Compound	Space group	Functional	Remark	Result
MgTiPd	P4/nmm	r2SCAN meta-GGA	-	Ti 3d contribution to N(E_F) in states per eV per Ti atom 0.70; Pd 4d contribution to N(E_F) in states per eV per Pd atom 0.25
WMoSe2S2	P3m1	r2SCAN+rVV10	-	average W Bader charge 1.31 e; average Mo Bader charge 1.18 e; average Se Bader charge -0.54 e; average S Bader charge -0.71 e
KGeBr3 (potassium germanium bromide)	P2_1/m	r2SCAN+rVV10	-	distance to the convex hull 0.0 meV per atom; cohesive energy per atom 3.05 eV atom⁻¹; ρ_calc 3.65 g/cm3
C7H7N3O	P21/c	r2SCAN+rVV10	-	electron DOS mass m_de 7.8 m_0; N_C (300 K) 5.5e+20 per cm³; CB1–CB2 separation 0.00 eV; hole effective mass m_h* 4.2 m_0; m_dh* 4.2 m_0; valence band effective density of states N_v at 300 K 2.1e+20 per cm³
RbCu2RhCl8	P-3	r2SCAN+rVV10 shifted to the HSE06 gap	-	refractive index perpendicular to the c axis at 589 nm 2.01; refractive index n_c at 589 nm 2.27
Ca3BiP	P2/m	HSE06 hybrid DFT	-	computed energy gap 0.11 eV
PbS3	P2_1/m	r2SCAN+rVV10	-	m_h* (6° from c) 0.15 m_0; hole effective mass along [010] 0.39 m_0; hole effective mass at 6° from the normal to the bc plane 1.9 m_0
CsIr(PO4)2	C2/m	r2SCAN meta-GGA	-	hole effective mass along [010] 5.3 m_0; m*_h,a 7.4 m_0
GeVO4	I4_1md	r2SCAN+U	-	Curie–Weiss θ -1.9 K
Tl2PbTa2O7	I4/mmm	r2SCAN meta-GGA	-	valence-band separation E_v1 − E_v2 0.04 eV
Y2MnRu3	R-3m	r2SCAN meta-GGA	-	magnetization M 0.40 μB/atom
YCrWO6	P-31c	r2SCAN+U	-	incompressibility 166 GPa
DyCuSn	P63mc	r2SCAN meta-GGA	4f levels left out	computed energy gap 0.00 eV
Pd6SiAs2	P-62m	r2SCAN meta-GGA	metallic, and in good metals electrons carry most of the heat	B/G 4.52; speed of longitudinal sound waves 4.62 km/s; shear sound velocity 1.91 km/s; Debye sound velocity v_D 2.16 km/s; Debye temperature 261 K; κ_ph,min 0.77 W/(m K)
YScPt4Al2	P-6m2	r2SCAN meta-GGA	-	real part of the dielectric constant at a wavelength of 633 nm -1.7; imaginary permittivity ε″ at 633 nm 13
Y4GeTe2S	P2/m	r2SCAN+rVV10	-	unscreened Drude plasma energy 3.44 eV; smallest eigenvalue of the unscreened plasma frequency tensor 2.49 eV; lowest plasmon frequency 16.30 eV; percentage of solar radiation absorbed by an opaque slab 60 %; light transmittance τ_v of a 10 nm layer 48 %; spectral width of the hyperbolic regime 0.33 eV